At the DFT-HSE06 level, Pt on In's site in zinc-blende InP in F-43m (charge +1, spin 1, about Cs symmetry, nucleus: In with 4 P at 2.55 to 2.60 Å, 4.13 Å from the atom with the most spin, mean of 2 alike) (remark: the ground state is unsure; rough, as it's sensitive to the k-mesh; the isotropic part lacks core polarization) shows an isotropic part of the ¹¹⁵In hyperfine interaction of 44.5 MHz and a b(¹¹⁵In) (A∥ = a + 2b) of 6.02 MHz.
According to DD-PBE0 on HSE06 geometries, Ge on the In site complexed with Mg on the In site in bixbyite In$_2$O$_3$ in Ia$\bar{3}$, #206 (charge +1, spin 1/2, on the In site with 6 O at a mean 2.18 Å and the In site with 6 O at a mean 2.19 Å, about C1 symmetry, nucleus: In with 6 O at 2.11 to 2.29 Å, 2.29 Å from the atom with the most spin) (remark: a lower, rearranged state exists; the isotropic part lacks core polarization) has an isotropic part of the ¹¹⁵In hyperfine interaction of -62.3 MHz and a b(¹¹⁵In) (A∥ = a + 2b) of -2.30 MHz.